DFT results

At the r²SCAN+U level, LaMnPoO6 (C2/c) shows a number of 5d electrons per lanthanum atom in filled states of 1.0, a centroid of the occupied La 5d PDOS (E_VBM = 0) of -3.81 eV, a number of 4f electrons per lanthanum atom in filled states of 0.2, a centroid of the occupied La 4f PDOS (E_VBM = 0) of -2.76 eV, a number of 3d electrons per manganese atom in filled states of 4.9 and a centroid of the occupied Mn 3d PDOS (E_VBM = 0) of -3.81 eV. According to r²SCAN, EuSeO₄ (No. 63) has a number of 5d electrons per europium atom in filled states of 0.7, a centre of gravity of the occupied Eu 5d states with respect to the Fermi energy of -7.07 eV, a number of 4f electrons per europium atom in filled states of 6.7, a centre of gravity of the occupied Eu 4f states with respect to the Fermi energy of -0.14 eV, a number of 4p electrons per selenium atom in filled states of 1.4 and a centre of gravity of the occupied Se 4p states with respect to the Fermi energy of -9.64 eV. At the r²SCAN level, filled skutterudite Fe₄BaSb₁₂ shows a number of 5p electrons per barium atom in filled states of 6.0, a centre of gravity of the occupied Ba 5p states with respect to the Fermi energy of -13.92 eV, a number of 3d electrons per iron atom in filled states of 7.0, a centre of gravity of the occupied Fe 3d states with respect to the Fermi energy of -1.75 eV, a number of 5s electrons per antimony atom in filled states of 1.7 and a centre of gravity of the occupied Sb 5s states with respect to the Fermi energy of -9.37 eV. At the r²SCAN level, GaFe₇N₂ (No. 225) shows a number of 3d electrons per iron atom in filled states of 6.7, a centre of gravity of the occupied Fe 3d states with respect to the Fermi energy of -2.95 eV, a number of 4s electrons per gallium atom in filled states of 1.3, a centre of gravity of the occupied Ga 4s states with respect to the Fermi energy of -7.95 eV, a number of 4p electrons per gallium atom in filled states of 2.7 and a centre of gravity of the occupied Ga 4p states with respect to the Fermi energy of -3.90 eV. At the r²SCAN+rVV10 level, UMnSe₄ (No. 10) shows a number of 3d electrons per manganese atom in filled states of 5.3, a centre of gravity of the occupied Mn 3d states with respect to the Fermi energy of -3.45 eV, a number of 6d electrons per uranium atom in filled states of 2.7, a number of 5f electrons per uranium atom in filled states of 2.8, a centre of gravity of the occupied U 5f states with respect to the Fermi energy of -1.12 eV and a number of 4p electrons per selenium atom in filled states of 4.4. At the r²SCAN level, BiPd₈Ba₃ (No. 160) shows a number of 5p electrons per barium atom in filled states of 5.9, a centre of gravity of the occupied Ba 5p states with respect to the Fermi energy of -13.37 eV, a number of 4d electrons per palladium atom in filled states of 9.5, a centre of gravity of the occupied Pd 4d states with respect to the Fermi energy of -2.39 eV, a number of 6s electrons per bismuth atom in filled states of 1.8 and a centre of gravity of the occupied Bi 6s states with respect to the Fermi energy of -11.02 eV. According to r²SCAN+rVV10, Y₄SiI₅ (No. 12) has a number of 4d electrons per yttrium atom in filled states of 2.2, a centre of gravity of the occupied Y 4d states with respect to the Fermi energy of -2.97 eV, a number of 3p electrons per silicon atom in filled states of 3.2, a centre of gravity of the occupied Si 3p states with respect to the Fermi energy of -2.29 eV, a number of 5p electrons per iodine atom in filled states of 5.3 and a centre of gravity of the occupied I 5p states with respect to the Fermi energy of -4.88 eV. At the r²SCAN level, ordered Ag₃In₀.₂Al₀.₈ (No. 123) shows a number of 3p electrons per aluminum atom in filled states of 2.6 and a centre of gravity of the occupied Al 3p states with respect to the Fermi energy of -3.49 eV. According to r²SCAN, berlinite (aluminium phosphate) has a number of 3p electrons per aluminum atom in filled states of 0.7, a centroid of the occupied Al 3p PDOS (E_VBM = 0) of -4.32 eV, a number of 3p electrons per phosphorus atom in filled states of 1.1, a centroid of the occupied P 3p PDOS (E_VBM = 0) of -5.13 eV, a number of 2p electrons per oxygen atom in filled states of 5.1 and a centroid of the occupied O 2p PDOS (E_VBM = 0) of -2.63 eV. At the r²SCAN level, Cu₅PtPd₂ (No. 139) shows a number of 4d electrons per palladium atom in filled states of 9.4, a centre of gravity of the occupied Pd 4d states with respect to the Fermi energy of -2.68 eV, a number of 5d electrons per platinum atom in filled states of 9.3, a centre of gravity of the occupied Pt 5d states with respect to the Fermi energy of -3.09 eV, a number of 3d electrons per copper atom in filled states of 9.8 and a centre of gravity of the occupied Cu 3d states with respect to the Fermi energy of -2.36 eV. At the r²SCAN+rVV10 level, C₁₂H₃₂Br₂NiO₄S₆ (No. 2) shows a number of 3d electrons per nickel atom in filled states of 8.5, a centroid of the occupied Ni 3d PDOS (E_VBM = 0) of -2.33 eV, a number of 1s electrons per hydrogen atom in filled states of 0.6, a centroid of the occupied H 1s PDOS (E_VBM = 0) of -6.35 eV, a number of 2p electrons per carbon atom in filled states of 3.0 and a centroid of the occupied C 2p PDOS (E_VBM = 0) of -5.93 eV. According to r²SCAN, Y2Ni2Si (C2/c) has a number of 4d electrons per yttrium atom in filled states of 2.2, a centre of gravity of the occupied Y 4d states with respect to the Fermi energy of -2.38 eV, a number of 3d electrons per nickel atom in filled states of 8.9, a centre of gravity of the occupied Ni 3d states with respect to the Fermi energy of -2.14 eV, a number of 3p electrons per silicon atom in filled states of 3.2 and a centre of gravity of the occupied Si 3p states with respect to the Fermi energy of -3.27 eV.